[hybrid DFT (HSE06)] wurtzite AlN (P63mc), C on N's site next to Zr on Al's site, charge +1, spin 1/2, about C3v symmetry, nucleus: N with 4 Al at 1.89 to 1.90 Å, 2.94 Å from the atom with the most spin, mean of 3 alike: ¹⁴N isotropic hyperfine coupling constant = 5.20 MHz, ¹⁴N dipolar HFCC A_dip (A∥ = A_iso + 2A_dip) = 2.86 MHz, spin density integrated over the atom's Voronoi cell = 0.051 electrons, PAW-sphere s spin population of the atom = 0.003 electrons, PAW-sphere p spin population of the atom = 0.037 electrons
[PBEsol on HSE06 geometries] wurtzite GaN, defect pair of Li substituting for Ga and S substituting for N, charge +1, spin 1, about Cs symmetry, nucleus: N with 3 Ga at 1.94 to 1.98 Å and 1 Li at 2.12 Å, with the most spin, mean of 2 alike: ¹⁴N isotropic hyperfine coupling constant = 6.95 MHz, ¹⁴N dipolar HFCC A_dip (A∥ = A_iso + 2A_dip) = 10.9 MHz, ¹⁴N nuclear quadrupole coupling constant = 1.55 MHz, spin density integrated over the atom's Voronoi cell = 0.488 electrons
[PBEsol on HSE06 geometries] beta-Si3N4 (P63/m), Rh on Si's site, charge -2, spin 3/2, about Cs symmetry, nucleus: N with 3 Si at 1.70 to 1.75 Å, 4.53 Å from the atom with the most spin, mean of 2 alike: ¹⁴N isotropic hyperfine coupling constant = 1.71 MHz, ¹⁴N dipolar HFCC A_dip (A∥ = A_iso + 2A_dip) = 0.16 MHz, ¹⁴N nuclear quadrupole coupling constant = -1.91 MHz, spin density integrated over the atom's Voronoi cell = 0.009 electrons
[r2SCAN on HSE06 geometries] B4 ZnO, defect pair of Ag substituting for Zn and N substituting for O, charge -1, spin 1/2, about C3v symmetry, nucleus: N with 3 Zn at 1.92 Å and 1 Ag at 2.14 Å, part of the defect and with the most spin (remark: in a test radical the isotropic part was over 25% off the all-electron value): ¹⁴N isotropic hyperfine coupling constant = 38.8 MHz, ¹⁴N dipolar HFCC A_dip (A∥ = A_iso + 2A_dip) = 25.6 MHz